B$_{3}$N$_{2}$P (C222, no. 21) by r²SCAN (remark: without LO-TO splitting) → highest optical phonon frequency at Γ 1122 cm-1
Rh3P3I5Cl (P31m) by rVV10 (remark: doubtful: differences from other cells or methods may come from unequal k-meshes, smearings or other settings) → highest phonon frequency at q = 0 for the cell used in the calculation 410.1 cm-1
LaAgMgAl4 (P4/mmm) by r2SCAN+rVV10 → mean density of states in a window of roughly ±0.2 eV centred on E$_{F}$ 0.358 states/eV per atom
As$_{2}$CrHf (P-3m1, no. 164), +2% biaxial strain parallel to (0001) by HSEsol → net magnetic moment μ 0.00 μB/atom